First-principles data

Cu2CdGeTe4 in C2, arsenic at the tellurium position (As(Te)) (site 1 of 2), (110)-oriented, in-plane biaxial strain of +0.75%, 1 of 20 sites doped
functional: DFT (PBE)
remark: doubtful
substitution energy: 0.7 eV

intermetallic Li4NiHg2Sn in R3m, copper at the nickel position (Cu(Ni)), 1 in every 4 substituted
functional: DFT (PBEsol)
substitution energy: 0.0 eV